DFT results

hexagonal Ir₆MoTa (space group P6̄m2); r2SCAN meta-GGA; reflectance (450 nm): 61 %; reflectance (550 nm): 60 %; reflectance (633 nm): 58 %; reflectance (650 nm): 58 %
tetragonal Zn₂AuMn (space group I4/mmm); r2SCAN meta-GGA; reflectance (450 nm): 44 %; reflectance (550 nm): 51 %; reflectance (633 nm): 58 %; reflectance (650 nm): 59 %
orthorhombic Al₅GaNi₆ (space group Cmmm); r2SCAN meta-GGA; reflectance (450 nm): 48 %; reflectance (550 nm): 35 %; reflectance (633 nm): 31 %; reflectance (650 nm): 32 %
tetragonal Rh₆VGe (space group P4/mmm); r2SCAN meta-GGA; reflectance (450 nm): 72 %; reflectance (550 nm): 74 %; reflectance (633 nm): 72 %; reflectance (650 nm): 73 %
hexagonal Hg₃Er (space group P6₃/mmc); r2SCAN meta-GGA; reflectance (450 nm): 61 %; reflectance (550 nm): 67 %; reflectance (633 nm): 74 %; reflectance (650 nm): 75 %
orthorhombic W₂Y₅C₇ (space group Cmmm); r2SCAN meta-GGA; reflectance (450 nm): 42 %; reflectance (550 nm): 42 %; reflectance (633 nm): 39 %; reflectance (650 nm): 39 %
Ni2HfSb (space group P63/mmc); r2SCAN meta-GGA; reflectance (450 nm): 44 %; reflectance (550 nm): 48 %; reflectance (633 nm): 46 %; reflectance (650 nm): 45 %
rhombohedral Zn₁₂AgCu₆ (space group R3̄); r2SCAN meta-GGA; reflectance (450 nm): 70 %; reflectance (550 nm): 70 %; reflectance (633 nm): 71 %; reflectance (650 nm): 71 %
hexagonal RuTaSi (space group P6̄2m); r2SCAN meta-GGA; reflectance (450 nm): 56 %; reflectance (550 nm): 57 %; reflectance (633 nm): 55 %; reflectance (650 nm): 55 %
tetragonal Ga₇IrSr₂ (space group P4̄m2); r2SCAN meta-GGA; reflectance (450 nm): 56 %; reflectance (550 nm): 61 %; reflectance (633 nm): 59 %; reflectance (650 nm): 58 %
Mg4RhPt2Au (space group R-3m); r2SCAN meta-GGA; reflectance (450 nm): 63 %; reflectance (550 nm): 61 %; reflectance (633 nm): 64 %; reflectance (650 nm): 65 %
tetragonal Al₄Au₃IrY₂ (space group P4̄m2); r2SCAN meta-GGA; reflectance (450 nm): 44 %; reflectance (550 nm): 48 %; reflectance (633 nm): 58 %; reflectance (650 nm): 59 %
orthorhombic Hf₄GeC₂ (space group Cmcm); r2SCAN meta-GGA; reflectance (450 nm): 42 %; reflectance (550 nm): 41 %; reflectance (633 nm): 42 %; reflectance (650 nm): 42 %
Pt4Au5 (space group I4/mmm); r2SCAN meta-GGA; reflectance (450 nm): 58 %; reflectance (550 nm): 63 %; reflectance (633 nm): 66 %; reflectance (650 nm): 66 %
orthorhombic InBiO₄ (space group Cmmm); r2SCAN meta-GGA; reflectance (450 nm): 19 %; reflectance (550 nm): 18 %; reflectance (633 nm): 19 %; reflectance (650 nm): 19 %
monoclinic CuPtRh₆ (space group C2/m); r2SCAN meta-GGA; reflectance (450 nm): 76 %; reflectance (550 nm): 79 %; reflectance (633 nm): 81 %; reflectance (650 nm): 81 %